Calculated properties

rhombohedral Cu3Mg2S4Te [R3m, rhombohedral], +3% [0001] uniaxial strain by rVV10 => electronic DOS in a window of about ±0.2 eV centered on the Fermi energy 0.643 states/eV per atom